| formula | symmetry | system | functional | quadrupole coupling constant CQ(²⁷Al) [MHz] | asymmetry parameter of the electric-field-gradient (EFG) tensor | atomic spin population (Voronoi partitioning) [electrons] | PAW-sphere s spin population of the atom [electrons] | PAW-sphere p spin population of the atom [electrons] | Nd↑ − Nd↓ in the atom's PAW sphere [electrons] |
|---|---|---|---|---|---|---|---|---|---|
| θ-Al₂O₃ | C2/m, #12 | N_O–V_Al complex, charge +3, spin 1/2, on the Al site with 4 O at a mean 1.77 Å and the O site with 3 Al at a mean 1.83 Å, about Cs symmetry, nucleus: Al with 6 O at 1.82 to 2.17 Å, 3.08 Å from the atom with the most spin | hybrid DFT (HSE06) | 4.65 | 0.77 | 0.003 | 0.001 | 0.001 | 0.001 |